| Crystal | Case | Method | Remark | NQCC C_Q for ¹⁷O [MHz] | Asymmetry parameter η of the electric field gradient tensor |
|---|---|---|---|---|---|
| amorphous InGaZnO4 (cooled at 3 K/ps) | O atom (bonded to 1 In, 1 Ga and 1 Zn at 1.83 to 2.06 Å), defect-free, quenched sample 5 | r²SCAN | such values missed their lab check; a learned potential made the glass | 5.02 | 0.46 |